Crystal & Case & Method & Remark & Result \\
\hline
amorphous InGaZnO4 & O atom (bonded to 1 In, 1 Ga and 1 Zn; 3.18 Å from the defect) at an O vacancy (charge 0; the missing O was bonded to 3 In and 1 Zn; nearest metals In at 1.3 Å, In at 2.1 Å, Zn at 2.2 Å, In at 2.9 Å and Ga at 3.0 Å) & r²SCAN & not checked against measurements; a learned potential made the glass; with the core hole its sign may differ & initial-state O 1s binding energy relative to the average for oxygen in the defect-free film -0.35 eV; initial-state oxygen 1s core-electron binding energy minus that of the same atom without the defect 0.04 eV \\
Mo(CO)6 adsorbed on amorphous SiO2 with 4.1 Si-CH3 per nm² & coverage 0.69 per nm², intact & RPA@PBEsol//r2SCAN+rVV10 & not checked against measurements; one small patch, and a learned potential made the glass & E$_{ads}$ (negative for stable adsorption) -0.45 eV \\